Calculated properties

When HfZrTiN<sub>3</sub> in P2/m, No. 10 is calculated with DFT-PBEsol, the density of states within about 0.4 eV of the Fermi level is 0.340 states/eV per atom.

We ran DFT-PBEsol on MgScCu2 in P63/mmc and found that its lowest optical phonon at the zone centre (negative if imaginary) is 99.09 cm⁻¹.